LAK + Boltzmann transport with a constant mean free path run on merenskyite (palladium ditelluride), r2SCAN-optimized geometry (remark: the same calculation in r2SCAN missed its lab check; without dispersion, so weakly bound layers or chains may lie too far apart) finished: Hall carrier concentration nH at 295 K (from the magnitude of the mean RH) = 1.43 ×10²² cm⁻³, 295 K Hall mobility per nm of MFP = 3.11 cm² V⁻¹ s⁻¹
PBE0-D3(BJ)//ωB97X-D3(BJ) run on Br atom elimination from ReBr3 upon gas-phase electron capture to leave the ReBr2⁻ anion (remark: not checked against measurements) finished: 0 K thermochemical limit for the reaction = 0.69 eV
GGA-PBEsol run on tantalum at the coincidence-lattice interface of rhodium (111) with the oxygen-terminated (0001) face of α-quartz SiO2, solute coverage 1 atom per 0.81 nm², 13:4 coincidence cell, 13.9° rotation, SiO2 strained -1.5% and -1.5% (remark: the same calculation in r2SCAN missed its lab check; an idealized interface, with no sites tried inside the SiO2; the fracture surfaces are metastable; the bare oxygen-rich face may have a lower form) finished: solute-induced change in the work of separation per solute atom in the Rice-Wang model, solute on the Rh side after fracture (negative = embrittling) = 1.61 eV
RPBE//r²SCAN+rVV10 run on clean, fully strained Si0.5Ge0.5(001)-2×1, lattice-matched in plane to Si (strain −2.0%), reaction SiH4(g) → SiH3* + H* (dissociative adsorption) at the two atoms of one dimer (bare Ge and bare Ge), 2.36 nm² surface cell (remark: not checked against measurements; one random arrangement of the alloy) finished: adsorption energy prior to reaction, negative for binding = 0.09 eV, E_rxn (product vs. separated reactants) = -0.80 eV
transition-state theory on rev-vdW-DF2//r²SCAN+rVV10 run on SiOCH, modeled as methylated amorphous SiO2 with 2.8 Si-CH3 and 1.4 OH per nm², benzotriazole adsorbed, 1.45 nm² supercell (remark: not checked against measurements; one patch of a glass that a learned potential made; the slab may have a lower form) finished: Arrhenius activation energy of molecular desorption at 250 °C = 0.80 eV, common logarithm of k_des in s⁻¹ for the molecularly adsorbed species leaving intact at 150 °C = 8.1, common logarithm of k_des in s⁻¹ for the molecularly adsorbed species leaving intact at 250 °C = 9.9, common logarithm of k_des in s⁻¹ for the molecularly adsorbed species leaving intact at 350 °C = 11.2, common logarithm of k_des in s⁻¹ for the molecularly adsorbed species leaving intact at 450 °C = 12.0
r²SCAN on HSE06 geometries run on InGaZnO4 (IGZO) [P2/m], Li substituting for Zn (Li_Zn), Ga and Zn ordered in rows, charge +1, spin 1, about C1 symmetry, nucleus: In with 6 O at 2.15 to 2.26 Å, 3.09 Å from the atom with the most spin finished: CQ(¹¹⁵In) = 193 MHz, net spin within the atom's Voronoi cell = -0.003 electrons
r²SCAN run on polar orthorhombic HfO2 (space group Pca2_1) with 12.5% of the cations replaced by In and 12.5% by Ta, cell and ions relaxed to zero stress, single Hf24In4Ta4O64 SQS cell (remark: not checked against measurements) finished: a lattice parameter = 5.256 angstrom, unit-cell dimension along the b axis = 5.020 angstrom, cell length c = 5.063 angstrom
CCSD(T)//PBE0-D3(BJ) run on gas-phase reaction Cd(OH) → Cd + OH (remark: not checked against measurements) finished: bond dissociation enthalpy at 298 K = 127.0 kJ mol⁻¹
r²SCAN+rVV10 run on non-crystalline SiOCN with 11 atom % H (represented by Si40O40N18C10H14), reaction Si-O + HF → Si-F + H-O of one molecule with one Si-O bond, at one 1.65 Å bond picked for a low transition state, with the attacked Si bonded to 1 O, 2 N and 1 C, and the leaving O to 2 Si at an angle of 121° to the bond (remark: barely checked against measurements; the glass is a bond-switching model; probably about 0.2 eV too low, to judge by coupled cluster on molecules; the highest of 2 saddles) finished: saddle-point energy (isolated molecule + pristine glass taken as zero) = 0.09 eV, barrier height from the molecule's lowest-energy configuration adjacent to the bond = 0.71 eV
r²SCAN run on wurtzite GaN [P63mc], interstitial F, charge -1, atom: Ga with 4 N at 1.97 to 2.02 Å and 1 F at 1.98 Å, 2.0 Å from the defect finished: Ga Bader charge q (ground state) = 1.69 e, change in Ga Bader charge relative to the perfect crystal = 0.08 e
PBE0-D3(BJ) run on the gas-phase reaction Al(EtCp) → AlH + cyclo[C(CHCH3)CHCHCHCH] (remark: not checked against measurements) finished: heat of reaction, ΔH, at 298 K = 302.8 kJ mol⁻¹, reaction entropy ΔS at T = 298 K and p = 1 bar = 155 J/(mol K)
r²SCAN+rVV10//rev-vdW-DF2 run on Ti(CH3)2(ads) → Ti(CH2)(CH3)(ads) + H(ads) on TiSi(210) (Si termination, b < c < a setting) (remark: this method puts whole depositions too far uphill) finished: energy change of the surface reaction, each species adsorbed on its own = 0.41 eV